compound  space group  case  method  result
LiPd  P-6m2  +3% biaxial strain in the (10-10) plane, other dimensions held  PBEsol  DOS near EF (about ±0.2 eV) 0.342 states/eV per atom; average electron speed at the Fermi level 7.219 10⁵ m/s; total energy per atom referenced to zero strain 13.34 meV/atom; average in-plane stress (tensile positive) 5.196 GPa
HfSnS₂Se₂  -  isolated sheet  HSE06  ionisation energy 6.41 eV